Computed values

compound  symmetry  system  functional  volume [A^3/atom]
Al3 C5 Zr3  #194  (101̄0) in-plane biaxial strain of -1.5%  DFT (r2SCAN)  11.9